With HSE06, we obtain for Ge_i diffusion in ordered Hf0.5Zr0.5O2 (Pc) (an ordered alloy, path: the lowest for long-range travel along one line, charge 0) (remark: not checked against measurements) a migration energy of 1.43 eV.
With r2SCAN, we obtain for an O atom (neighbours In at 2.07 Å (which has 5 O), In at 2.10 Å (6 O), In at 2.13 Å (6 O); 2.88 Å from the defect) at an O vacancy (charge 0; the missing O was bonded to 3 In; nearest metals In at 1.9 Å, In at 2.0 Å, In at 2.3 Å, In at 3.5 Å and In at 3.8 Å) in amorphous 10:1:1 indium-gallium-zinc oxide (remark: not checked against measurements; a learned potential made the glass; it may ionize in a larger cell; with the core hole its sign may differ) an initial-state O 1s binding energy relative to the average for oxygen in the defect-free film of -0.49 eV and an initial-state O 1s core-level binding energy shift relative to the same atom in the defect-free structure of 0.36 eV.
With r²SCAN + transition-state theory with a kT/h prefactor, we obtain for near-interface oxygen vacancy in a-Al2O3/a-In3GaZn2O8 (1.4 Å into the amorphous Al2O3 from interface 2, total charge +1, reaction: H in the O vacancy → the vacancy + H on a nearby anion) (remark: one path at one site in one model; not checked against measurements) an order of magnitude, log10(k/s⁻¹), of the forward rate with zero-point vibrational energy correction at 125 °C of -12.0 and an order of magnitude, log10(k/s⁻¹), of the forward rate with zero-point vibrational energy correction at 400 °C of -1.6.
With ωB97M-V without VV10//ωB97X-D3(BJ), we obtain for gaseous Ti(NMe2) (name: (dimethylamido)titanium) (remark: not checked against measurements; a ground state's spin is unsure) an isotropic static electronic polarizability of 19.9 Å^3.
With harmonic transition-state theory on RPBE//rev-vdW-DF2, we obtain for CH2NH2* → CHNH2* + H* on C49 TiSi2(021) (Si-terminated, a < c < b setting) a log₁₀ of the forward rate constant kf (s⁻¹) at 200 °C of -1.0, a log₁₀ of the forward rate constant kf (s⁻¹) at 300 °C of 1.5, a log₁₀ of the forward rate constant kf (s⁻¹) at 400 °C of 3.2 and a log10 of the reverse rate constant in s⁻¹ at 300 °C, per site at unit coverages of 5.6.
Calculations on the reaction Br(g) → Br(surface) on initially bare Si0.5Ge0.5(100), with buckled dimers (p(2×2)), after adsorbing 1.6 Br per nm² (1.23 nm² cell) with RPBE//r²SCAN+rVV10 (remark: r2SCAN+rVV10 missed its lab check on metals; one random arrangement of the alloy) yield a coverage-averaged reaction energy, 0 → this coverage of -2.84 eV.
With r2SCAN, we obtain for the point defect Mn_i in beta-Ga2O3 (C2/m) (at the global minimum of its migration energy profile) (remark: a rival form or path lies close; not checked against measurements) a relaxation volume ΔV_rel of the +2 charge state, Fermi energy at the valence band edge of 17.6 Å^3 and a relaxation volume at charge +2, Fermi level at the bottom of the conduction band of 32.0 Å^3.
Calculations on the removal of one surface atom as IrBr(g) on initially bare Ir(111), after adsorbing 7.9 Br per nm² (0.76 nm² cell) with rev-vdW-DF2//r²SCAN+rVV10 (remark: not checked against measurements; an upper bound) yield an E_rem, lowest value among the sites found, any ligands sourced from the surface of 7.01 eV.